Simulation summary

TaRhGe (Pnma, #62) | G0W0@HSE06 with spin-orbit coupling | E<sub>inv</sub> (G0W0, negative for inverted bands) -0.35 eV | G₀W₀ margin of the topological class 0.18 eV